| Compound | Space group | Method | Remark | Alloy formation enthalpy from the Pmm2 parent compounds Pb₂SeTe and Sn₂SeTe [meV/atom] |
|---|---|---|---|---|
| SnPbSeTe | C2 | PBE0 | doubtful: it includes the strain energy of another functional's geometry | -4.388 |